DFT results

Crystal	Space group	Case	Theory	Remark	Result
vapor-phase elimination of atomic F from MoF5(NCO) to give MoF4(NCO)	-	-	r2SCAN-D4//ωB97X-D3(BJ)	not checked against measurements	BDE at 0 K 4.07 eV
silicon vacancy (V_Si) in the vicinity of the Si(001)-HfO2 interface	-	HfO2/Si(001) interface 1 at the upper face of the Si, 1.7 Å deep in Si, site with Si coordination number 4	HISS	one site in one model; shallow levels aren't counted; includes a wider rearrangement of the stack; the carrier is trapped on other atoms nearby	most stable defect charge state with the Fermi energy at the top of the silicon valence band 2 e; equilibrium charge state at E_F = E_C in Si -2 e
α-Al2O3	R-3c	As on O's site	DD-RSH-CAM	a further charge may be stable; this method missed its lab check	most positive stable charge state 5 e; lowest stable charge state -1 e
alpha-quartz SiO2	P3_221, No. 154	(B_Si–V_O) defect complex, total spin moment of 0 μB in the +1 charge state and 1 μB in the 0 charge state, with a metastable structure in the 0 charge state	HISS	-	total mass-weighted distortion ΔQ (+1/0) 10.38 amu^½ Å; maximum ionic displacement between the +1 and 0 charge states 0.98 Å
m-HfO2	-	Ir_i center, μ_tot(q = +2) = 1 μB, μ_tot(q = +1) = 0 μB	r2SCAN	such values missed their lab check	Franck–Condon relaxation energy in charge state +2 after a vertical transition from charge state +1 0.87 eV; S (q = +2, from the q = +1 geometry) 25; effective vibrational energy ħΩ of the charge +2 state along the +2/+1 configuration coordinate 28 meV; Franck–Condon relaxation energy in charge state +1 after a vertical transition from charge state +2 0.94 eV; S (q = +1, from the q = +2 geometry) 26; effective vibrational energy ħΩ of the charge +1 state along the +2/+1 configuration coordinate 30 meV
initially bare a-InGaZnO4 with 7.7 HBr adsorbed per nm²	-	removal of one surface atom as ZnBr2(g), 1.16 nm² supercell	r2SCAN+rVV10	not checked against measurements; a rebuilt layer, which a real surface needn't reach; an upper bound; one patch of a glass that a learned potential made	ΔE_removal at the most favorable site found, with any ligands drawn from the surface 1.92 eV
disordered RuO2 layer on Ru(0001), with 3.8 OH per nm² (a model of ruthenium's native oxide)	-	full inhibitor layer of acetic acid (bound by AcOH + OH* → C2H3O2* + H2O), 1.57 nm² cell, 3.8 molecules per nm²	RPBE//r2SCAN+rVV10	r2SCAN+rVV10 missed its lab check on layers' densities and losses; its electronic state is in doubt; one patch of a glass that a learned potential made; sensitive to the site	average ΔE of reaction per molecule 0.14 eV; reaction energy for refilling the vacancy left by the most weakly bound molecule 0.24 eV
solid Ti(C11H13N3)(NMe2)2 (C11H13N3 has SMILES CN(Cc1ccc[n-]1)Cc1ccc[n-]1)	-	molecular P212121 phase with a 4-formula-unit primitive cell	r2SCAN+rVV10//rev-vdW-DF2	the same calculation in rev-vdW-DF2 missed its lab check on differences between like compounds	sublimation energy at 0 K without ZPE 130.2 kJ mol⁻¹; enthalpy of sublimation at 298 K, estimated as the static sublimation energy minus 2RT 125.2 kJ mol⁻¹